Computed values

MS-PBEl predicts that the (10-10) surface of RhPdO2 (R-3m) (3.5 Å film) (remark: doubtful: it includes the strain energy of another functional's geometry) has an E_surf of 1.23 J m-2. HSE06 gives Sn substituting for In in Ag2InSe2S (Cc) (1 in 6) a substitutional energy of -0.30 eV.